Simulation summary

Within HSEsol, NbVW$_{2}$ intermetallic (F-43m) is found to have a volume of 15.2 Å³ per atom.
Within r2SCAN+D3(BJ), InBrI2 (P-1) is found to have a volume of 42.2 Å³ per atom.
Within SevenNet-l3i5 (machine-learned potential), A15 Ta3Au (Pm-3n) is found to have a formation energy of -0.02 eV per atom.
CaMg2Ag2 (I4/mmm) was studied in N12, where its volume equals 23.0 Å³ per atom.
In4SbAsBi2 (I-4) was studied in MACE-MPA-0 (machine-learned potential), where its shear modulus (Hill average) equals 13.35 GPa, its Young's modulus (Hill average) equals 35.87 GPa, its elastic constant C11 equals 49.11 GPa, its elastic constant C12 equals 33.10 GPa, its elastic constant C13 equals 32.99 GPa and its elastic constant C33 equals 47.73 GPa.
Within r2SCAN, ScTiMn4 (F-43m) (remark: doubtful) is found to have a lowest optical phonon at the zone centre (negative if imaginary) of 191.3 cm⁻¹.
Within PBEsol+D3, tin lead silicide (Sn$_{3}$PbSi$_{2}$) (Imm2) is found to have a calculated band gap of 0.00 eV.
ZnAlCl4 (P-1) was studied in rVV10, where its shear modulus (Hill average) equals 7.22 GPa, its Young's modulus (Hill average) equals 17.63 GPa, its highest zone-centre vibration of the computed cell equals 519.8 cm⁻¹ and its Poisson's ratio (Hill average) equals 0.222.